First-principles data

PBEsol predicts that LuPtAu (I4mm) has a logarithmic mean energy of the phonons that couple of 8.2 meV and a product of λ and the phonons' mean square energy of 30 meV². r2SCAN gives CsNaTiSe3 (Cmcm) an electronic permittivity of 5.51. LDA gives SrPbAlNbO6 (F-43m) a volume of 11.5 Å³/atom. HSE06 gives AlSiF7 (Imma) a calculated least direct gap of 10.05 eV. r2SCAN gives KBr2(ClO2) (C2) a calculated least direct gap of 1.43 eV. r2SCAN+U predicts that Li3MoO4 (Pc) has a density of 4.08 g/cm³ and an energy above competing phases of 19 meV/atom. HSE06+D3 gives AgSbI4 (C2/m) a volume of 34.6 Å³/atom. r2SCAN gives BaCaPd4 (F-43m) a volume of 20.2 Å³/atom. HSE06 gives Li2MgF4 (Cmmm) a calculated band gap of 10.01 eV. r2SCAN gives Ti4Tc2C5 (P-3m1) a formation energy of -0.74 eV/atom. PBEsol, with HSE06's band energies gives Mg2Al2Se4S (P-3m1) a hole mobility in the basal plane of 39 cm²/(V s) and an acoustic phonons' share of the holes' resistance, to the nearest 5% of 0.0 %. a calculation of effective masses (r2SCAN on HSE06's structure, without spin-orbit coupling) gives Na2Ca3AuSb3 (Imm2) a hole mass in the lightest direction of 0.50 mₑ, a hole mass in the heaviest direction of 7.85 mₑ, a holes' distance to the next band at their edge of 0.12 eV, an electrons' least distance to the next band, among the states near their edge of 0.44 eV, a holes' least distance to the next band, among the states near their edge of 0.03 eV and a mean mass of the heavier carrier in r2SCAN of 1.23 mₑ. r2SCAN+rVV10 predicts that NaAs (P212121) has a calculated Kane energy of the transition across the least direct gap of 1.05 eV and a calculated height of the onset of absorption above the band gap of 0.10 eV. r2SCAN+rVV10 gives KAg4As2 (R-3m) a magnetic moment of 0.00 μB/atom. r2SCAN+rVV10, for the best-conducting or the mean polarisation gives SrAs (P63/mmc) (remark: above a zero of ε1 at 3.61 eV that is too damped to count) an energy of the lowest plasmon for the best-conducting or the mean polarisation of 6.96 eV. HSE06 gives CaHBr (P4/nmm) a calculated band gap of 5.22 eV.